We ran DFT (r2SCAN) on AuLaO₂ (space group P6₃/mmc) and found that its mean atomic volume is 19.4 Å3/atom. We ran DFT (PBEsol) on Li₂RbSe₂Tl (space group P4mm) and found that its ρ is 5.139 g/cm^3, its mean nearest-neighbor separation is 2.812 Å, its cell parameter a is 4.427 Å, its lattice parameter c is 7.612 Å and its average distance from Se to its 4 nearest neighbors is 2.592 Å. When Ru2CoNi2Al3 (space group R3m) is calculated with HISS, the magnetic moment is 0.47 μB/atom. When Au₃GaTe₄ (space group I4̄2m) is calculated with DFT (r2SCAN), the average DOS within approximately ±0.4 eV of the Fermi level is 0.476 states/eV per atom.